Calculated properties

1. Dy3CoAlS7 (space group P63), (10-10) surface, ending in half a plane of Co over S, S, S, Dy, Dy, S, AlS, Dy, S, S, S, S, Dy, AlS, S, Dy, Dy, S, S, S and 2 Co: DFT (r2SCAN) (remark: 4f levels left out) E_SS − E_V (filled surface states) 0.31 eV, isotropic part of the surface stress tensor (positive for tension) -0.5 N/m
2. MnHP2O7 (space group P21/c), (001) surface, ending in Mn over HO4, from the bulk band edges: hybrid DFT (HSE06) electron affinity 5.26 eV
3. (101) TbNi₂B₂C surface (space group I4/mmm), top layer Tb, then Ni and, on the other side, top layer Ni, then B: DFT (r2SCAN) averaged surface energy E_surf 2.35 J m-2, average of the principal surface stresses (mean of both faces, tension positive) 0.9 N/m
4. K₂ZnSb(SH)S₃ (space group P1̄), V_Sb: r2SCAN with HSE06 band edges (remark: further charges may be stable) E_ZPL (hole capture, initial charge -3) 2.04 eV, d_FC (hole capture, initial charge state -3) 0.38 eV, average phonon energy for hole capture in charge state -3 49 meV, lower bound to the Huang-Rhys S factor for hole capture at a centre in charge state -3 7.7, classical hole capture barrier (q = -3) 1.80 eV, vertical emission energy for radiative hole capture by the -3 state 1.66 eV
5. IGZO (space group P2/m), Al_Ga-V_In complex, ordered alloy structure: DFT (r2SCAN) (remark: Al_Ga–v_In(-2) can rearrange into a lower defect; Al_Ga–v_In can rearrange into a lower defect) E(2-/3-) - E_VBM 0.72 eV
6. brannerite-type ZnV2O6 (space group C2/m), Zn vacancy, in the growth that favours it most: r2SCAN with HSE06 band edges charge-state +4 formation energy (E_F at the VB maximum) -1.06 eV, charge-state +3 formation energy (E_F at the VB maximum) -0.73 eV, charge-state +2 formation energy (E_F at the VB maximum) 0.17 eV, charge-state +1 formation energy (E_F at the VB maximum) 1.95 eV, charge-state -2 formation energy (E_F at the VB maximum) 5.97 eV
7. SrCa₈As₆ (space group R3̄), Asᵢ, at the chemical potential limit most favorable to the defect: r2SCAN+rVV10 with HSE06 band edges charge-state -3 formation energy (E_F at the VB maximum) 6.06 eV
8. Ba3Hf2TiO9 (space group P-3m1), (10-12) surface, ending in half a plane of O over Ba3Hf2TiO3, from the bulk band edges: DFT (r2SCAN) electron affinity 1.96 eV